DFT results

At the r²SCAN+rVV10 level, initially bare α-quartz SiO2(0001), closed by siloxane bridges, after replacing 3.5 O per nm² by S (cell area 1.44 nm²) shows a mean net atomic charge (Bader) of added S with 2 Si neighbours of -1.42 e and a ⟨d(S–Si)⟩ for added S bonded to 2 Si of 2.136 Å. At the HSE06 ΔSCF on r²SCAN geometries level, an In atom (with a share of the trapped electrons; neighbours O at 2.07, 2.10 and 2.19 Å; nearest metal In at 2.66 Å; 1.47 Å from the defect) at an O vacancy (charge 0; the missing O was bonded to 3 In; nearest metals In at 1.5 Å, In at 2.3 Å, In at 2.8 Å, In at 3.8 Å and In at 3.9 Å) in amorphous In-Ga-Zn-O (In:Ga:Zn = 4:1:1) (remark: not checked against measurements; a learned potential made the glass; includes a lasting rearrangement of the glass) shows a core-electron binding energy shift ΔCEBE of In 3d from the In mean in the defect-free film of -0.07 eV. At the HISS level, interstitial H near the interface of SiO2 on the polar faces of Al0.25Ga0.75N (2.4 Å into the amorphous SiO2 from interface 2, the N face, (000-1), of Al0.25Ga0.75N against SiO2, bonded to 1 O at charge +1, bonded to 1 Ga at charge -1) (remark: one site in one model; shallow levels aren't counted; its depth differs with its charge) shows a stable charge state at the VBM of Al0.25Ga0.75N of 1 e and a favored charge state under n-type-limit conditions, E_F = E_C of Al0.25Ga0.75N of -1 e. At the RPBE ΔSCF on r²SCAN+rVV10 geometries level, a C atom (bonded to 2 H, N and C; one of 6 alike) of intact adsorbed Ta(NtBu)(NEt2)3 on bare Ru(0001) slab (surface concentration Γ = 0.63 nm⁻²) (remark: its lab check passed, but had no case like this) shows a BE(C 1s) relative to the Fermi edge with single-line experimental calibration of 285.48 eV. At the r²SCAN+rVV10//rev-vdW-DF2 level, the dissociation of adsorbed HCOOH into adsorbed HCOO and H on Rh(111) with 1.3 preadsorbed Cp ligands per nm² (A = 1.57 nm²) (remark: the same calculation in rev-vdW-DF2 missed its lab check on clean surfaces' barriers; the slab's lower magnetic state isn't used; the clean surface's cell may differ in width) shows a ΔΔE_TS (covered − clean, each vs. gas phase) of -0.10 eV. At the HSE06 on r²SCAN geometries level, an O atom (bonded to 3 In and 1 Zn; 2.34 Å from the defect) at an O vacancy holding one H (charge +1; as H on metal; the missing O was bonded to 2 In, 1 Ga and 1 Zn; nearest metals Ga at 1.8 Å, Zn at 2.3 Å, In at 2.6 Å, In at 2.9 Å and In at 3.1 Å) in amorphous In-Ga-Zn-O (In:Ga:Zn = 3:1:1) (remark: such values missed their lab check; a learned potential made the glass) shows a C_Q(¹⁷O) of 4.19 MHz. At the rev-vdW-DF2 level, the band of the torsion of OH bonded to Mo (mixed with the bend of OH bonded to two Al; antisymmetric Al-O stretch of OH bonded to two Al; one mode per cell) at the reacting site after the step O-MoF5* + H2O → O-MoF4(OH)* + HF (earlier: MoF6 binds at O-H and loses F as HF) on OH-terminated α-Al2O3(0001) with 15.3 bridging OH nm⁻² (simulation cell of 1.4 nm²) (remark: not checked against measurements; the product may have lower forms; less sure, as it couples to atoms that were held) shows an I_IR per cell (E ⊥ surface) of 2.1 km/mol. According to LAK on r²SCAN geometries, an O atom (bonded to 1 In, 1 Ga and 1 Zn; 3.45 Å from the defect) at an O vacancy holding one H (charge -1; as H on metal; the missing O was bonded to 1 In and 2 Zn; nearest metals Zn at 1.8 Å, Zn at 2.0 Å, In at 2.1 Å, In at 3.3 Å and Ga at 3.4 Å) in amorphous In-Ga-Zn-O (In:Ga:Zn = 3:1:2) (remark: such values missed their lab check; a learned potential made the glass; it may ionize in a larger cell; metals trap two of the electrons, and in HSE06 such forms are almost never as stable as charge +1) has a C_Q(¹⁷O) of 4.06 MHz. At the LAK with a full core hole on r²SCAN geometries level, an O atom (of a hydroxyl; neighbours Ga at 1.94 Å (which has 5 O), Ga at 1.95 Å (5 O); H at 0.969 Å; 0.97 Å from the defect) at interstitial H (charge +1; as a hydroxyl; nearest metals Ga at 2.5 Å, Ga at 2.6 Å, Ga at 2.6 Å, Ga at 3.1 Å and Ga at 3.2 Å) in amorphous In-Ga-Zn oxide (In:Ga:Zn = 1:4:1) (1 eV broadening, energy scale calibrated to ZnO's measured peak) (remark: not checked against measurements; a learned potential made the glass) shows an O K-edge absorption cross section at the 1st of 3 peaks of 1.36 Mb, an O K-edge XAS intensity at the top of peak 2 of 3 (as a cross section) of 0.85 Mb and an O K-edge XANES intensity at the top of peak 3 of 3 (as a cross section) of 0.62 Mb. According to r²SCAN+rVV10, SiHMe3 adsorbed on Si(111), with one CH3 on each top Si atom (associative (non-dissociative) adsorption at 0.87 nm⁻²) has a shortest adsorbate-surface H···H contact (non-bonded) of 2.35 Å. At the r²SCAN-D4/SMD//B3LYP-D4 level, the cleavage by HF with HCl of the Si–O bond of Si(NH2)(OH)2–OSiH3, a silicon oxynitride cluster, in aqueous medium (3 additional explicit water molecules, 1 M preassociated etchant, associative pathway) (remark: this method missed its lab check; probably overstates the barrier, as another protonated group would leave first) shows an activation free energy at 25 °C (largest rise from the reactants or any earlier minimum) of 42.9 kJ mol⁻¹ and a log10 of the reaction rate per bond in 1/s from the Eyring equation at 25 °C with the preassociated etchant complex at 1 M of 5.3. According to rev-vdW-DF2//r²SCAN+rVV10, the reaction Sn(NH3)2* + 4 F* → Sn vacancy + SnF4(NH3)2(g) at a top Sn atom (originally bonded to 5 O and 1 F) on SnO2(110) (rutile, fluorinated, F coverage 9.3 nm⁻²) (cell area 1.29 nm²) (remark: not checked against measurements; a state may be metastable; sensitive to the slab's thickness) has a desorption energy of the etching product of 2.91 eV. According to PBEsol, Bi on Nb's site at the 1/2⟨111⟩ screw dislocation in columbium (space group Im-3m, No. 229) (b = 1/2⟨111⟩, line direction ⟨111⟩, defect spacing of 8.5 Å along the line) has a nearest-neighbor distance of Bi at the dislocation core of 2.85 Å, a Löwdin charge on Bi at the dislocation core of -0.06 e, a distance from the dislocation core center to the most stable site of 3.2 Å and a Voronoi excess volume of its most favourable core site before segregation of 0.8 %. At the ωB97X-D3(BJ) level, the ligand-exchange pathway from WH3F3 + AlH3 to WH4F2 + AlH2F in the gas phase shows a r(W–H) for the bond formed in the first product of 1.68 Å, a Mayer bond order of the new W-H bond in the first product of 0.91, a partial atomic charge (Hirshfeld) on W in product 1 of 0.62 e, a d(Al–F) of the new bond in the second product of 1.66 Å, a Mayer bond index for the Al-F bond formed in the second product of 1.08 and a Hirshfeld charge at the Al center of the second product of 0.61 e. According to HSE06 on r²SCAN geometries, a Ga atom (neighbours O at 1.83, 1.87 and 1.92 Å; H at 1.65 Å; nearest metal Ga at 3.09 Å; 1.62 Å from the defect) at an O vacancy holding one H (charge -1; as H on metal; the missing O was bonded to 2 Ga and 2 Zn; nearest metals Ga at 1.6 Å, Ga at 2.1 Å, Zn at 2.4 Å, Zn at 3.3 Å and Zn at 3.4 Å) in Ga-Zn-O in the amorphous phase (Ga:Zn at. ratio 2:1) (remark: such values missed their lab check; a learned potential made the glass; metals trap two of the electrons; includes a lasting rearrangement of the glass) has a ⁷¹Ga C_Q of 13.2 MHz and a quadrupolar asymmetry of 0.85. According to r²SCAN ΔSCF on r²SCAN+rVV10 geometries, a C atom (in CH3; bonded to 3 H, and to Zn of the surface) of the adsorbed product of the step AlMe2(OiPr) → AlMe(OiPr)* + Me* on clean wz-ZnO(10-10) surface (surface concentration Γ = 0.75 nm⁻²) (remark: not checked against measurements; the product may have lower forms) has a C 1s core-level shift (CLS) referenced to C coordinated by 3 H and Al in the free Al(CH3)2(OiPr) molecule of -1.72 eV, an initial-state part of the C 1s shift (relative to C bonded to 3 H and Al in gaseous AlMe2(OiPr)) of -0.01 eV and a ΔBE_fs of C 1s referenced to C bonded to 3 H and Al in gaseous Me2Al(OiPr) of -1.71 eV. At the r²SCAN+rVV10 level, the band of the bend of GeH bonded to three Ge (8 modes per cell) at the reacting site after the step Ge-H* + Hf(NMe2)4 → Ge-Hf(NMe2)3* + HNMe2 on Ge(111), with one H on each top Ge atom (1.2 nm² cell) (remark: the product may have lower forms) shows a mean harmonic wavenumber weighted by IR intensity of 575 cm⁻¹ and a harmonic band position after H → D exchange of 411 cm⁻¹. According to r²SCAN+rVV10, the band of the Ga-Cl stretch of Cl bonded to Ga (one mode per cell) at the reacting site after the step HfCl4 → HfCl3* + Cl* on bare GaN(10-10) (simulation cell of 1.0 nm²) (remark: not checked against measurements; the product may have lower forms; less sure, as it couples to atoms that were held) has an I_IR per cell (E ⊥ surface) of 1.5 km/mol. According to r²SCAN, the Sb–vacancy pair moving on the Si sublattice in 3C-carborundum (path: the lowest for long-range travel, charge 0) (remark: a rival form or path lies close; not checked against measurements) has a migration energy E_m at ΔV/V_0 = -1.5% (hydrostatic) of 4.817 eV, a migration energy E_m at ΔV/V_0 = +1.5% (hydrostatic) of 4.333 eV, a lowest migration barrier over all orientations under +2% biaxial strain in the (001) plane of 3.977 eV, a lowest migration barrier over all orientations with uniaxial stress along [110] giving -1% strain of 4.655 eV and a lowest migration barrier over all orientations with uniaxial stress along [110] giving +1% strain of 4.510 eV. According to r²SCAN+rVV10//rev-vdW-DF2, the reaction SiH3Cl* → SiH3* + Cl* on Ni-terminated δ-Ni2Si(100) (axes b < a < c) precovered with 5.7 Cl per nm² (1.05 nm² cell) (remark: not checked against measurements; the layer rearranges into a higher form than its reference, and a lower one may exist) has a ΔE_rxn (species adsorbed separately) of -0.14 eV. At the LAK on r²SCAN geometries level, InAlP2 (P-4m2) containing 1.4×10²¹ Ge atoms/cm³ in place of 12.5% of the In atoms (atomically ordered alloy, neutral dopants on a regular lattice, r2SCAN cell of the dopant-free crystal, SOC off) (remark: not checked against measurements; a negative gap means that bands overlap) shows a computed energy gap between the highest occupied and lowest unoccupied bands of the doped cell on the k-point mesh of -0.122 eV. At the r²SCAN+rVV10 on rescaled PBEsol geometries level, the solute Mg on the (110) surface of Mo (space group Im-3m) (unreconstructed, with the step along [1-11], on the vicinal (5 4 -1) surface with terraces 11.5 Å wide, one Mg per 8.1 Å of step, relative to Mg in place of a top-layer Mo atom in the terrace's middle) (remark: not checked against measurements) shows a site energy E_site of an impurity substituting for a host Mo atom in the step-edge row of -0.27 eV, a substitutional site energy at a surface-layer Mo position at the step bottom of 0.97 eV, a relative energy of the step-bound adatom configuration (additional Mo atom taken at the bulk energy per atom) of -0.49 eV and a site energy as a terrace adatom (extra Mo atom referenced to the bulk) of 0.16 eV. At the PBE0-D3(BJ)//ωB97X-D3(BJ) level, gaseous Ru(CO)(tBu-dad) (name: carbonyl(1,4-di-tert-butyl-1,4-diazabutadiene)ruthenium) (remark: a ground state's spin is unsure) shows a ΔE(singlet → triplet) excluding zero-point energy of 0.17 eV. At the LAK on r²SCAN geometries level, an O atom (bonded to 3 Ga; 3.36 Å from the defect) at an O vacancy (charge +2; the missing O was bonded to 1 Ga and 3 Zn; nearest metals Zn at 2.5 Å, Zn at 2.7 Å, Zn at 2.8 Å, Zn at 2.9 Å and Ga at 3.0 Å) in Ga-Zn-O in the amorphous phase (Ga:Zn at. ratio 1:2) (remark: such values missed their lab check; a learned potential made the glass; includes a lasting rearrangement of the glass) shows a C_Q(¹⁷O) of 5.60 MHz.